Within EAM (force field), TiMoCo$_{4}$ (P$\bar{6}$m2, no. 187) (sheared by +2.4% between the [0001] and [1$\bar{1}$00] axes) is found to have an energy relative to the unstrained cell of 1.076 meV/atom and a shear stress of 1.086 GPa.
tin disulfide (I$\bar{4}$2d, no. 122) was studied in hybrid DFT (HSE06), where its theoretical smallest direct gap equals 2.638 eV. As measured, SnS2 (CdI2 type (C6), P-3m1) has a smallest direct gap of 2.88 eV (direct transition, optical absorption).